{"compound": "IrNV3", "space_group": "Pm-3m", "method": "HSE06 hybrid DFT", "frequency of the lowest Γ-point optical mode (negative values denote imaginary frequencies) [1/cm]": 126.4}
{"compound": "AlInNa2Se4", "space_group": "I-4", "method": "PET-OMAD-S+D3(BJ) (machine-learned potential)", "remark": "doubtful: it relaxed to a cell whose proportions differ from the given one's by over 8%", "frequency of the lowest Γ-point optical mode (negative values denote imaginary frequencies) [1/cm]": 67.40}